[PBEsol ΔSCF on r2SCAN+rVV10 geometries] a-Al2O3 functionalized with OH at 7.2 groups/nm², C atom (bonded to 3 H and Al; one of 2 alike) of intact adsorbed AlMe2(OiPr), coverage 0.90 × 10¹⁴ cm⁻² (remark: its lab check passed, but had no case like this; one small patch, and a learned potential made the glass; the surface is metastable, as it has a lower form; a bond of the surface opens): binding energy Eb of the carbon 1s level with respect to the vacuum level of the surface without adsorbates (calibrated to one measured line) = 288.18 eV
[PBEsol ΔSCF on r2SCAN+rVV10 geometries] gaseous trimethylborane (BMe3), C atom (bonded to 3 H and B; one of 3 alike), isolated gas-phase molecule: C 1s binding energy (referenced to the vacuum level, calibrated to one measured line) = 289.94 eV, carbon 1s core-electron binding energy shift (ΔCEBE) from C bonded to 4 H in gaseous CH4 = -0.90 eV
[PBEsol ΔSCF on r2SCAN+rVV10 geometries] bare (100) face of TiN, C atom (bonded to 2 H, C and Ru; one of 2 alike) of intact adsorbed tricarbonyl(2,3-dimethylbutadiene)ruthenium, coverage 0.86 × 10¹⁴ cm⁻² (remark: its lab check passed, but had no case like this; the hole is probably overscreened in this small cell; a charge-transfer final state, so the main line may lie higher): C 1s XPS peak position on a Fermi-referenced binding-energy scale calibrated with one measured line = 284.43 eV
[RPBE ΔSCF on r2SCAN+rVV10 geometries] clean NiSi(010) surface (indexed in Pnma with b as the shortest axis), C atom (bonded to 3 H and C) of intact adsorbed EtOH, coverage 0.89 × 10¹⁴ cm⁻² (remark: its lab check passed, but had no case like this; the thin slab distorts; the surface is metastable, as it has a lower form; the hole is probably overscreened in this small cell): C 1s XPS peak position on a Fermi-referenced binding-energy scale calibrated with one measured line = 285.66 eV
[RPBE ΔSCF on r2SCAN+rVV10 geometries] bare Ir(111) surface, C atom (in CH3; bonded to 3 H, and to Ir of the surface) of the adsorbed product of the step InMe3 → InMe2* + Me*, coverage 0.98 × 10¹⁴ cm⁻² (remark: its lab check passed, but had no case like this; the product may have lower forms): C 1s XPS peak position on a Fermi-referenced binding-energy scale calibrated with one measured line = 282.91 eV
[r2SCAN ΔSCF on r2SCAN+rVV10 geometries] dehydrated amorphous SiO2 surface exposing strained silicon atoms and bearing 1.4 free OH groups per square nanometer, C atom (in CH3AlCl; bonded to 3 H and Al) of reacted AlMe2Cl (split into CH3AlCl (on O) and CH3 (on Si)), coverage 0.69 × 10¹⁴ cm⁻² (remark: its lab check passed, but had no case like this; one small patch, and a learned potential made the glass; the surface is metastable, as it has a lower form; other products may be lower): binding energy Eb of the carbon 1s level with respect to the vacuum level of the surface without adsorbates (calibrated to one measured line) = 290.02 eV
[r2SCAN ΔSCF on r2SCAN+rVV10 geometries] bare Rh(111) surface, C atom (bonded to 2 O and C) of intact adsorbed EtCOOH, coverage 1.01 × 10¹⁴ cm⁻² (remark: its lab check passed, but had no case like this): C 1s XPS peak position on a Fermi-referenced binding-energy scale calibrated with one measured line = 287.62 eV
[HSE06 ΔSCF on r2SCAN+rVV10 geometries] hydroxylated m-HfO2(-111) slab with 2.3 singly coordinated and 2.3 bridge-bonded OH groups per nm² of surface, C atom (in C9H21O3Ti; bonded to H, O and 2 C; one of 3 alike) of the adsorbed product of the step O-H* + Ti(OiPr)4 → O-Ti(OiPr)3* + iPrOH, coverage 0.76 × 10¹⁴ cm⁻² (remark: its lab check passed, but had no case like this; the product may have lower forms): binding energy Eb of the carbon 1s level with respect to the vacuum level of the surface without adsorbates (calibrated to one measured line) = 291.56 eV
[PBEsol ΔSCF on r2SCAN+rVV10 geometries] amorphous Si3N4 (NH2: 4.3 nm⁻², NH: 4.3 nm⁻²), C atom (in C2H4O; bonded to 3 H and C) of reacted MeCHO (inserted into a surface Si-N bond), coverage 0.86 × 10¹⁴ cm⁻² (remark: its lab check passed, but had no case like this; one small patch, and a learned potential made the glass; the surface is metastable, as it has a lower form; other products may be lower): binding energy Eb of the carbon 1s level with respect to the vacuum level of the surface without adsorbates (calibrated to one measured line) = 289.23 eV
[r2SCAN ΔSCF on r2SCAN+rVV10 geometries] amorphous InGaZnO4 with 6.9 OH per nm², C atom (in C6H18HfN3; bonded to 3 H and N; C-N 1.45 Å; one of 5 alike) of the adsorbed product of the step O-H* + Hf(NMe2)4 → O-Hf(NMe2)3* + HNMe2, coverage 0.86 per nm² (remark: its lab check passed, but had no case like this; one small patch, and a learned potential made the glass; the surface is metastable, as it has a lower form; the product may have lower forms): binding energy Eb of the carbon 1s level with respect to the vacuum level of the surface without adsorbates (calibrated to one measured line) = 289.98 eV
[r2SCAN ΔSCF on r2SCAN+rVV10 geometries] Mo(110), with half a layer of O in threefold hollows (2×1), C atom (bonded to 2 H and C, and to 3 Mo of the surface) of intact adsorbed C2H4, coverage 0.89 per nm² (remark: a bond of the surface opens): C 1s XPS peak position on a Fermi-referenced binding-energy scale calibrated with one measured line = 283.97 eV
[r2SCAN ΔSCF on r2SCAN+rVV10 geometries] bare Si(100) in the p(2×2) buckled-dimer reconstruction, C atom (in C6H15O3Si; bonded to H, O and C, and to Si of the surface) of reacted Si(OEt)4 (split into C6H15O3Si (on Si) and C2H5O (on Si)), coverage 0.85 × 10¹⁴ cm⁻² (remark: its lab check passed, but had no case like this; other products may be lower): binding energy Eb of the carbon 1s level with respect to the vacuum level of the surface without adsorbates (calibrated to one measured line) = 291.22 eV